Simulation summary

compound, case, theory, closest bonding distance of adsorbate S to surface Ga [Å], maximum change in S–H bond length upon adsorption [Å]
H2S adsorbed on bare GaP(110), "coverage 0.80 per nm², intact", r²SCAN+rVV10, 2.48, 0.036